Calculated properties

r²SCAN+rVV10 predicts that a shorted capacitor of wurtzite AlN (0001) between Ti-ended TiN(111) electrodes (10 cation planes thick, rock-salt TiN strained to fit the film, abrupt single-domain model) (remark: the same calculation in HSE06 missed its lab check; sensitive to spin) has a Φ$_n$ (P pointing away from the interface) of 2.11 eV, an electron SBH at the interface on the head side of the polarization vector of 2.52 eV, a hole Schottky barrier height with polarization pointing away from the interface of 2.83 eV and a hole SBH at the interface on the head side of the polarization vector of 2.42 eV.